Q: What does PBEsol give for the W_3 cluster on OH/H-terminated Si(100)-(2×1) (one OH and one H per dimer, all OH on the same side of the dimer row) (lowest-energy isomer located, incl. any surface reaction) (remark: the same calculation in r2SCAN+rVV10 missed its lab check; an atom lies within the surface; includes the cost of raising sunken adatoms to the surface; it reacts with the surface, and a lower structure may well be missing)?
A: The E_b/n relative to isolated adatoms (positive = attractive) is 0.76 eV.